Computed values

| Compound | Space group | Case | Functional | Result |
|---|---|---|---|---|
| H-type lanthanum disilicate | P-1, #2 | +1.5% strain applied along the [010] axis | r²SCAN | longest distance from Si to its first shell of neighbours 1.671 Å; mean transverse strain -0.222 % |
| Ni5Si | Cmmm, #65 | - | GGA-PBEsol | longest distance from Si to its first shell of neighbours 2.469 Å |
| simple cubic silicon | - | +0.75% isotropic strain within the (001) plane | GGA-PBEsol | longest distance from Si to its first shell of neighbours 2.536 Å |
| Au4HfScSi2 | Amm2, #38 | -0.8% isotropic strain within the (001) plane | r²SCAN | longest distance from Si to its first shell of neighbours 2.979 Å; strain normal to the (001) plane 0.778 % |